When the mean line of the regular Si atoms inside the amorphous SiO2 in a stack of SiO$_{2}$ film on the Si(001) substrate in model 3 is calculated with HSE06 ΔSCF (remark: one small model of the interface; includes this model's interface dipole), the core-level Si 2p binding energy (from the valence band maximum of Si, calibrated to one measured line) is 103.33 eV.